## clean Ru(0001) vs. a-Si3N4 bearing 4.3 NH2/nm² and 4.3 NH/nm², initial uptake of tetrakis(dimethylamido)titanium after the inhibitor (dimethylamino)trimethylsilane (100 Pa; a layer with a one-molecule gap in each cell wherever it stays), precursor partial pressure 10 Pa
transition-state theory on r²SCAN+rVV10 (no better than guessing on published processes) results
remark: this method missed its lab check on sticking probabilities; first steps on ideal surfaces, not a film's selectivity; one patch of a glass that a learned potential made; the slab has a lower form; this approach missed its lab check on selectivity; uptake on Ru(0001) may be too high
log10 of the uptake rate on Ru(0001) over that on Si3N4 (150 °C): 3.3
log10 of the uptake rate on Ru(0001) over that on Si3N4 (250 °C): 4.2
log10 of the uptake rate on Ru(0001) over that on Si3N4 (350 °C): 4.8